r2SCAN+rVV10 gives Ca3SbAs in Pmmn an As NQCC (absolute value) of 20.8 MHz and a max. NQR freq. (As) of 11.1 MHz.